DFT-PBEsol gives Li2BC2 [I4/mmm] (on the lattice of Ga2BC2) a mean distance to the nearest neighbour of 1.655 Å and a mean distance from the Li site to its 5 nearest neighbours of 2.259 Å.
DFT-PBEsol predicts that Ga4Br7 [R-3m] (+0.75% (0001) biaxial strain) has a hole mass (harmonic mean over directions) of 2.067 m_e, an energy relative to the unstrained cell of 0.315 meV/atom and a mean in-plane stress, positive in tension of 0.251 GPa.
DFT-PBEsol predicts that AgCu2In [F-43m] has a volume of 15 Å³ per atom.
vdW-DF gives B2AlSb3 [Imm2] a volume of 23 Å³ per atom.
DFT-PBEsol gives In4GaP4As [Cm] a shortest distance from As to its first shell of neighbours of 2.595 Å and a longest distance from As to its first shell of neighbours of 2.617 Å.
DFT-PBE gives CaTi2PAs [P3m1] (external pressure of 4 GPa) a calculated band gap of 0.0 eV.
DFT (LDA) gives TaW3S8 [Pmm2] a density of states within about 0.4 eV of the Fermi level of 0.216 states/eV per atom.
DFT-PBE predicts that Fe2IrPd [P4/mmm] (-0.8% (001) biaxial strain) has a lattice constant a of 2.730 Å, a lattice constant c of 7.232 Å, a density of 12.64 g/cm³, a mean distance to the nearest neighbour of 2.622 Å, a shortest distance from Pd to its first shell of neighbours of 2.691 Å and a longest distance from Pd to its first shell of neighbours of 2.730 Å.